Simulation summary

Q: What does r2SCAN+rVV10//rev-vdW-DF2 give for the reaction RuF* → Ru* + F* on Ru(0001) precovered with 7.9 SiF per nm² (1.02 nm² cell) (remark: this method puts whole depositions too far uphill; the layer rearranges into a lower form than its reference; the layer has a lower arrangement that the search missed; the search may have missed a lower arrangement of the layer)?
A: The ΔE_rxn (species adsorbed separately) is 0.11 eV.

Q: What does r2SCAN+rVV10 give for Mg-doped m-Hf₀.₅Zr₀.₅O₂ (P21/c), 6.25 cat% Mg, with 3.12% compensating O vacancies (clamped to the polar phase's (001) plane at +2% biaxial strain, in its own lowest orientation, one quasi-random Hf15Zr15Mg2O62 cell)?
A: The ⟨Z*⟩ of Mg is 2.25 e, the ⟨Z*⟩ of Hf is 5.10 e, the ⟨Z*⟩ of Zr is 5.17 e and the ⟨Z*⟩ of O is -2.56 e.

Task: estimate the HSE06 result for vanadium in an interstitial position in elemental silicon-I (charge +2, spin 3/2, about Td symmetry, nucleus: V with 10 Si at 2.47 to 2.76 Å, part of the defect and with the most spin) (remark: transition-metal guests' couplings missed their lab check; the orbital term is left out, and may be large).
Answer: A_iso(⁵¹V) -64.7 MHz and vanadium-51 axial hyperfine parameter b (with A∥ = a + 2b) 0.00 MHz

Task: estimate the r²SCAN result for He diffusing interstitially in wurtzite aluminium nitride (path: the lowest for long-range travel along one line, charge 0) (remark: not checked against measurements).
Answer: ΔP_min, lowest principal value of the transition-state elastic dipole tensor less the orientational average of the ground-state one (P > 0 for expansion) -2.9 eV, intermediate principal value of the saddle-point elastic dipole tensor relative to the orientation-averaged ground state (positive = expansive) 5.8 eV and max. principal value of the migration dipole tensor, transition state minus orientational average of the ground state (> 0 for expansion) 5.8 eV

Task: estimate the ωB97X-D3(BJ) result for gaseous SiHBr3⁻ (doublet, anion of: tribromosilane).
Answer: lowest spin population on an individual bromine atom from Hirshfeld analysis 0.07 and highest Hirshfeld spin population among the bromine atoms 0.20

Q: What does HSE06 on r2SCAN geometries give for an O atom (neighbours In at 2.02 Å (which has 4 O), In at 2.06 Å (6 O), In at 2.10 Å (5 O); 2.45 Å from the defect) at an O vacancy holding one H (charge +1; as H on metal; the missing O was bonded to 4 In; nearest metals In at 2.0 Å, In at 2.5 Å, In at 2.6 Å, In at 3.0 Å and In at 3.7 Å) in In₂O₃ in the amorphous state (remark: such values missed their lab check; a learned potential made the glass)?
A: The ¹⁷O quadrupolar coupling constant C_Q is 5.06 MHz and the asymmetry η_Q of the quadrupole coupling tensor is 0.33.

Task: estimate the RPBE//rev-vdW-DF2 result for Ru(Me-amd)2 adsorbed on Ru/Si-terminated CsCl-type RuSi(110) (Me-amd: N,N'-dimethylacetamidinate) (remark: the same calculation in rev-vdW-DF2 missed its lab check).
Answer: ΔE_form (ref. Ru(s), CH₄(g), NH₃(g), H₂(g)) 11.64 eV

Task: estimate the DD-PBE0 on HSE06 geometries result for a defect pair of a vacant Ga site and an O dopant on a N site in wurtzite gallium(III) nitride (charge +1, spin 3/2, about Cs symmetry) (remark: a state with opposed spins is lower; the ground state is unsure).
Answer: net spin magnetization summed over all Ga sites -0.02 electrons, net spin magnetization summed over all N sites 3.00 electrons and net spin magnetization summed over all O sites 0.02 electrons

Q: What does transition-state theory on ωB97M-V//r2SCAN+rVV10 give for the reaction O-H* + SiMe2(tBu)(NMe2) → O-SiMe2(tBu)* + HNMe2 (SiMe2(tBu)(NMe2) = (tert-butyl)(dimethylamino)dimethylsilane) on amorphous HfO2 with 6.7 OH per nm² (1.19 nm² cell, gas at 10 Pa) (remark: r2SCAN+rVV10 missed its lab check on sticking probabilities; one patch of a glass that a learned potential made)?
A: The k_B T² d ln k/dT for the reaction from the adsorbed state at 250 °C is 1.38 eV, the base-10 logarithm of the unimolecular rate constant from the adsorbed state in s⁻¹ at 250 °C is -2.3, the common logarithm of the rate coefficient for the reverse process (per second) at 250 °C is -4.7 and the log10 of the reactive sticking coefficient at 250 °C is -10.9.

Q: What does GGA-PBEsol give for interstitial Cl at the 1/2⟨111⟩ 71° mixed dislocation in W in Im-3m (Burgers vector 1/2⟨111⟩, line along ⟨111⟩, glide plane (110), one defect per 8.2 Å of line)?
A: The d_NN(Cl) in the bulk is 2.13 Å and the q_Löwdin(Cl), bulk is 0.62 e.

Task: estimate the ωB97M-V without VV10//ωB97X-D3(BJ) result for gaseous Ni(OH)(Me-amd) (name: (N,N'-dimethylacetamidinato)(hydroxo)nickel).
Answer: molecular dipole moment 4.22 D

Task: estimate the LAK on r2SCAN geometries result for an O atom (bonded to 3 Ga; 3.96 Å from the defect) at interstitial H (charge +1; as a hydroxyl; nearest metals Ga at 2.4 Å, Ga at 2.5 Å, Ga at 2.6 Å, Ga at 2.6 Å and Ga at 2.7 Å) in Ga₂O₃ in the amorphous state (remark: such values missed their lab check; a learned potential made the glass).
Answer: ¹⁷O quadrupolar coupling constant C_Q 4.78 MHz